DFT results

Task: estimate the rev-vdW-DF2 result for C$_{12}$H$_{36}$Br$_2$P$_4$Tc (space group I$\bar{4}$2m) (external pressure of 2 GPa).
Answer: net magnetic moment 0.02 μB/atom

Q: What does r2SCAN meta-GGA give for Ba$_2$MnCrO$_6$ (barium manganese chromium oxide) (space group Fm$\bar{3}$m) (external pressure of 10 GPa)?
A: The net magnetic moment is 0.50 μB/atom.